DFT results

Crystal  System  Theory  Average distance between the defect S atom and 2 neighboring O atoms [angstrom]
baddeleyite-type HfO2  substitutional calcium on the hafnium site adjacent to substitutional sulfur on the oxygen site, charge +2, at a 3-fold site of O, C1 symmetry  HSE06 at r²SCAN's lattice  1.626